DFT results

Crystal  Space group  Case  Functional  Remark  Result
oxygen interstitial (O_i) in amorphous Ga-Zn oxide with Ga:Zn = 5:1  -  at a site where it rests at charge 0 as a peroxide ion, with O bonded to Ga at 1.90 Å, Ga at 2.23 Å, Zn at 2.36 Å, and O bonded to Ga at 1.96 Å, Ga at 2.08 Å, Fermi level at the conduction band minimum, against ½O2  HISS  a learned potential made the glass; not checked against measurements, and a related check on crystals missed; a single hole may be bound too weakly; one site in one model  E_form, charge state -1 -0.70 eV
porous organosilicate glass (SiCOH) with two methyl groups to three Si (modelled as Si27C18O45H54)  -  reaction Si-CH3 + HF → Si-F + CH4 of one molecule with one Si-CH3 bond, at one 1.84 Å bond picked for a low product, with the attacked Si bonded to 3 O and 1 C, and the leaving C to 3 H and 1 Si at angles of 109°, 111° and 113° to the bond  r2SCAN+rVV10  the glass is a bond-switching model  ZPVE contribution to the reactant-complex energy (w.r.t. the infinitely separated molecule and glass) 0.08 eV; zero-point energy correction to the transition-state energy relative to the free gas and the empty glass -0.02 eV; ZPVE correction to the reaction energy (free molecule and guest-free glass as reactants, by-product released to the gas phase) 0.04 eV
amorphous In-Ga-Zn oxide (In:Ga:Zn = 2:1:3)  -  O atom (bonded to 1 In and 2 Zn; to 1 In, 1 Ga and 2 Zn without the defect; 3.82 Å from the defect) at an O vacancy holding one H (charge -1; as H on metal; the missing O was bonded to 1 In, 1 Ga and 2 Zn; nearest metals In at 1.9 Å, Ga at 1.9 Å, Zn at 2.4 Å, Zn at 2.4 Å and Zn at 3.4 Å)  HSE06 on r2SCAN geometries  such values missed their lab check; a learned potential made the glass; it may ionize in a larger cell; metals trap two of the electrons, and in HSE06 such forms are almost never as stable as charge +1  ¹⁷O quadrupolar coupling constant C_Q 2.70 MHz
pristine W(110)  -  reaction Mo(cht)(CO)3 → C10H7MoO3* + H* (by C-H scission; Mo(cht)(CO)3 = tricarbonyl(cycloheptatriene)molybdenum) at a full inhibitor layer of aniline (bound by aniline → C6H6N* + ½ H2; 2.0 per nm²), less one molecule per cell,, 1.48 nm² periodic slab model  optB88-vdW//r2SCAN+rVV10  not checked against measurements  transition-state energy relative to the separated reactants -4.54 eV; energy barrier with respect to the adsorbed state 0.29 eV; ETS(inhibited) − ETS(uninhibited), each at its best site 0.18 eV; final-state energy with products adsorbed, relative to reactants at infinite separation -5.52 eV
the second transition state in the aqueous cleavage of the Si-N bond of Si(OH)3-NHCH3 (a cluster model of SiCN) by H3PO4  -  3 further explicit waters, etchant at 1 mol/L, associative path; at this point: Si-N breaks and H transfer  ωB97M-V/SMD//B3LYP-D4  -  Wiberg bond index (WBI) for the Si-N bond to the departing group 0.10; net atomic charge of the silicon centre from intrinsic atomic orbitals 1.93 e; q_IAO(leaving N) -0.69 e
bixbyite In2O3  Ia-3  Fe on In's site, in its lowest form at each charge  DFT (r2SCAN)  its two charges lie on unlike sites or axes; not checked against measurements  trap level Et − Ev (+/2+) 0.35 eV; d(ET − EV)/dp, +2/+1 level 9 meV/GPa; pressure coefficient of the depth of the (+2/+1) charge transition level below the conduction band edge 25 meV/GPa
the reaction TiI4* → TiI3* + I* on Si-terminated C54-TiSi2(111) precovered with 17.6 Ti per nm²  -  1.36 nm² cell  optB88-vdW//rev-vdW-DF2  the same calculation in rev-vdW-DF2 missed its lab check on clean surfaces' barriers; an adsorbed state may be short-lived; it may split as it lands  activation energy from the adsorbed reactant 0.11 eV
O_i in amorphous InGaZnO4 with a low mass density of 5.24 g/cm³  -  at a site where it rests at charge 0 as a peroxide ion, with O bonded to Ga at 1.91 Å, Ga at 1.95 Å, and O bonded to In at 2.17 Å, Fermi level at the conduction band minimum, against ½O2  HISS  a learned potential made the glass; not checked against measurements, and a related check on crystals missed; a single hole may be bound too weakly; one site in one model; a lower form of another sort isn't counted  E_form, charge state -1 0.14 eV
monoclinic zirconia  -  B_Zr center  DFT (r2SCAN)  this charge state isn't settled  minimum B–O interatomic distance in charge state 0 1.37 Å; displacement of B from the lattice site in charge state 0 1.30 Å
gas-phase ion-pair formation e⁻ + P(vinyl)2 → P(vinyl)⁻ (rearranged) + C2H3⁺ + e⁻  -  -  CCSD(T)//ωB97X-D3(BJ)  not checked against measurements  thermochemical reaction threshold ΔE(0 K) 11.02 eV
gas-phase dissociative ionization e⁻ + SbCl2(OEt) → SbCl(OEt) + Cl⁺ + 2 e⁻  -  -  CCSD(T)//ωB97X-D3(BJ)  not checked against measurements  thermochemical reaction threshold ΔE(0 K) 16.47 eV
the reaction MoO2Cl2* + B* → MoO2Cl* + BCl* on Mo(110) precovered with 23.2 B per nm²  -  1.12 nm² cell  RPBE//rev-vdW-DF2  the barrier may be far too high, as the path may not begin at the reactant's lowest pose  barrier height from the separately adsorbed reactants 1.87 eV
(11-25)[1-100] symmetric tilt grain boundary in hcp Re  -  -  DFT (PBEsol)  the same calculation in r2SCAN missed its lab check  grain-boundary energy, γGB 2.043 J/m²
InAl7N8  Cm  Bi on Al's site, an ordered alloy, on the 2a site with 4 N neighbours at a mean 1.91 Å  DD-RSH-CAM  a charge may not be stable  lowest charge state that is stable -2 e
wurtzite GaN  P63mc  Fe on Ga's site next to Si on Ga's site, charge +1, C1 symmetry, local vibrational mode: the 3rd highest of 7  DFT (r2SCAN)  may lie within the host's longitudinal optical band  mode kinetic energy fraction on N at 1.78 Å from the defect Si atom (higher value of 2 such neighbors) 0.43; proportion of the vibrational mode's kinetic energy carried by an N neighbour 1.78 Å away from the Si of the defect (lesser share of 2 such neighbours) 0.26; fraction of the mode's kinetic energy localized on the defect's Si atom 0.12; mode kinetic energy fraction on N at 1.77 Å from the defect's Si 0.03
β-gallium oxide  -  Ni_Ga center, S = 1/2 center of charge 0 and roughly C1 symmetry, on the Ga site coordinated by 6 O at 2.00 Å on average  r2SCAN on HSE06 geometries  -  total gallium spin population 0.01 electrons; total nickel spin population 0.88 electrons; total oxygen spin population 0.12 electrons
baddeleyite-type hafnium oxide  -  N_O–V_O pair, defect charge +3, O site with CN = 3, C1 point symmetry  DFT (r2SCAN)  -  nitrogen–oxygen bond distance in the defect center 1.525 Å; net spin magnetic moment 0 μ_B
diamond cubic Si  Fd-3m  Ga on Si's site next to Pt on Si's site, net spin 0 μB at charge +1 and 1 μB at charge 0  HSE06 + one-dimensional multiphonon theory  from an extrapolated curve; such values missed their lab check badly, and real capture can be far faster  hole capture cross section by direct multiphonon emission at 300 K for the defect in charge state 0 6.3e-17 cm²; hole capture cross section by direct multiphonon emission at 150 K for the defect in charge state 0 1.2e-18 cm²; hole capture cross section by direct multiphonon emission at 450 K for the defect in charge state 0 3.9e-16 cm²; hole capture coefficient Cp at 300 K by direct multiphonon capture, initial charge state 0 9.8e-10 cm³/s; local Arrhenius activation energy of the cross-section for capturing a hole at charge 0, near 300 K 0.13 eV
M-phase (P21/c) Hf0.5Zr0.5O2 (-111) film with 5 layers of metal ions and vacuum on both sides  -  layered Hf/Zr ordering, 1 adsorbed H2O per face, 44 Å² surface cell  one-shot HSE06 on r2SCAN+rVV10 orbitals and geometries  not checked against measurements; sensitive to the arrangement of H; the k-mesh can miss a band edge  bulk-based electron affinity of the surface with the higher vacuum level 2.30 eV; electron affinity χ of the lower-E_vac face, referenced to the bulk conduction band minimum 1.74 eV
a parallel bilayer of PtSe2 on ZrS2 in AbC BcA stacking  -  sites lettered from the bottom, anions in capitals, strained to a common lattice  HSE06-D3(BJ) on r2SCAN+rVV10 geometries  not checked against measurements  potential step (top vacuum minus bottom vacuum) 27.4 mV
SiC  P63mc  Hf on Si's site at the stacking fault (4,1) on (0001), 4H polytype, Zhdanov numbers counted towards the Si face, charge 0  r2SCAN (VASP)  -  Bader charge of Hf at the site nearest the fault plane 2.0 e; minimum Hf–C separation for the site nearest the fault plane 2.087 Å; Hf off-site displacement (site nearest the fault plane) 0.01 Å; QTAIM charge of Hf at a site remote from the fault 2.0 e; shortest Hf–C bond length far from the fault 2.091 Å; off-center displacement of Hf far from the fault 0.07 Å
gas-phase reaction Hdmap → CH3C(CH2)OH + HN(CH3)2  -  Hdmap: 1-dimethylamino-2-propanol  optB88-vdW//PBE0-D3(BJ)  not checked against measurements  molar reaction enthalpy at 298 K 57.8 kJ/mol
the aqueous cleavage of the Si-N bond of Si(OSi(OH)3)(OH)2-NHSiH3 (a cluster model of nitride with silica on it) by H3PO4  -  3 further explicit waters, etchant at 1 mol/L, associative path  r2SCAN-D4/SMD//B3LYP-D4  this method missed its lab check  reactant-complex free energy at 25 °C, referenced to the free reactants 6.1 kJ/mol; ΔG‡(TS1) vs. separated reactants (Si–O formation, 25 °C) 19.8 kJ/mol; Gibbs free energy change for forming the intermediate adduct from the separated reactants at 25 °C -9.9 kJ/mol; Gibbs energy at 25 °C of the second transition state, where the silicon–nitrogen bond breaks, referenced to infinitely separated reactants 2.4 kJ/mol; G(product complex) − G(separated reactants) at 25 °C -51.9 kJ/mol
amorphous InGaO_x (In/Ga = 1/5)  -  O atom (bonded to 2 In and 1 Ga at 1.91 to 2.09 Å), melt-quench model no. 2, without defects  LAK on r2SCAN geometries  such values missed their lab check; a learned potential made the glass  ¹⁷O quadrupolar coupling constant C_Q 5.03 MHz
gas-phase reaction GaMe2(NHMe) → GaHMe2 + HN=CH2  -  -  transition-state theory on CCSD(T)//PBE0-D3(BJ)  not checked against measurements  log10 k_uni (s⁻¹) in the high-pressure limit at 200 °C -5.8; log10 k_uni (s⁻¹) in the high-pressure limit at 300 °C -2.5; log10 k_uni (s⁻¹) in the high-pressure limit at 400 °C -0.2
RuO4  P-43n  -  rev-vdW-DF2  not checked against measurements  free energy of formation at 200 °C from solid ruthenium and O2 gas at 1 bar, with harmonic phonons -0.433 eV/atom; free energy of formation at 300 °C from solid ruthenium and O2 gas at 1 bar, with harmonic phonons -0.372 eV/atom; free energy of formation at 400 °C from solid ruthenium and O2 gas at 1 bar, with harmonic phonons -0.312 eV/atom
W(001)/o-Hf0.5Zr0.5O2/W(001) capacitor with an excess of 6.0 O/nm²  -  O atom (bonded to 1 W at 2.05 Å and 2 Zr at 2.14 to 2.19 Å; 2.6 Å from the defect's centre; 2.0 Å into the orthorhombic Hf0.5Zr0.5O2 from the electrode's outer plane that the polarization points towards) at H on O's site (1.1 Å outside the electrode's outer plane that the polarization points towards) in a stack  LAK ΔSCF on r2SCAN geometries  atoms' shifts narrowly missed their lab check; one small model of the interface; the stack has a lower, rebuilt form; includes a wider rearrangement of the stack; the oxide's binding energies are probably too high  XPS binding energy of O 1s with respect to the Fermi level, calibrated to a single experimental line 530.36 eV
amorphous SiO2 surface bearing 4.1 OH per square nanometre  -  etch step (*O)2SiF(OH) + HCl(g) → (*O)SiClF(OH) + *OH (HCl breaking the Si-O back bond), bonded neighbors of one Si in the initial state: F (1.59 Å), O (1.59 Å), O (1.61 Å), O (1.63 Å), lateral cell area 1.45 nm²  RPBE//r2SCAN+rVV10  r2SCAN+rVV10 missed its lab check on barriers; one patch of a glass that a learned potential made; one site of one small amorphous model; the reference surface relaxed to a lower form; the surface is metastable, as it has a lower form  reaction barrier with respect to the adsorbed reactant 1.68 eV; transition-state energy relative to the separated reactants 1.53 eV; reverse barrier 0.70 eV
gas-phase abstraction SiH(N(CH3)2)3 + H → Si(N(CH3)2)3 + H2  -  -  PW6B95-D3(BJ)//ωB97X-D3(BJ)  the same calculation in ωB97M-V missed its lab check on activation energies; part of the path wasn't followed, so the barrier may be higher  ΔH‡ (298 K, doublet path, vs. separated reactants) -1.6 kJ/mol
conversion of adsorbed C5H4Et and one O adatom into the adsorbates cyclo[C(CHCH3)CHCHCHCH] and OH on Co(0001)  -  -  rev-vdW-DF2  -  dTS(C-H), breaking bond 1.49 Å; hydrogen-oxygen distance in the activated complex (bond being formed) 1.22 Å; rigid-slab imaginary frequency at the first-order saddle point, given as a positive number 1460 cm-1; net Bader charge of the adsorbate at the transition state -1.31 e; zero-point energy correction to the forward activation energy -0.18 eV
Ag(111) with 0.9 Br/nm² on the terrace  -  etch step *AgBr + *Br → AgBr2(g) (the Ag is an adatom, and takes Br from the terrace), in-plane supercell area: 1.15 nm2  r2SCAN+rVV10  the open-shell product is less sure  ΔZPE of reaction with the products at infinite separation -0.01 eV
gas-phase reaction BH2(NHMe) → BH2 + NHMe  -  -  a collision-limit estimate on PBE0-D3(BJ)  not checked against measurements  upper-bound log10 k(p→∞) at 200 °C, with k in s⁻¹ -43.1; upper-bound log10 k(p→∞) at 300 °C, with k in s⁻¹ -32.2; upper-bound log10 k(p→∞) at 400 °C, with k in s⁻¹ -24.6